2H-moly disulfide in P6<sub>3</sub>/mmc, #194, pair made of Se at the S position and a H interstitial defect, 2H polytype, at the measured lattice, charge +1, C3v symmetry | RPBE | hydrogen–sulfur bond distance in the defect center: 1.371 angstrom